Calculated properties

Q: What does r2SCAN meta-GGA give for Y3Mg2Pt3In (Amm2)?
A: The states at the Fermi level per eV per atom of its element (Y 4d) is 1.02, the states at the Fermi level per eV per atom of its element (Pt 5d) is 0.18, the states at the Fermi level per eV per atom of its element (In 5s) is 0.053 and the states at the Fermi level per eV per atom of its element (In 5p) is 0.79.

Task: estimate the r2SCAN meta-GGA result for YPt2Zn (R-3m).
Answer: states at the Fermi level per eV per atom of its element (Y 4d) 0.48, states at the Fermi level per eV per atom of its element (Pt 5d) 0.15 and states at the Fermi level per eV per atom of its element (Zn 3d) 0.010

Task: estimate the r2SCAN meta-GGA result for SrPd5P3 (Cmcm).
Answer: states at the Fermi level per eV per atom of its element (Sr 4d) 0.21, states at the Fermi level per eV per atom of its element (Pd 4d) 0.27 and states at the Fermi level per eV per atom of its element (P 3p) 0.40

Task: estimate the r2SCAN meta-GGA result for TmAsSe (Pnma).
Answer: states at the Fermi level per eV per atom of its element (Tm 5d) 0.003, states at the Fermi level per eV per atom of its element (As 4s) 0.003, states at the Fermi level per eV per atom of its element (As 4p) 0.018 and states at the Fermi level per eV per atom of its element (Se 4p) 0.002